DFT results

We ran TPSS on HgMgSeTe (space group R3m) and found that its enthalpy of formation is -0.64 eV per atom.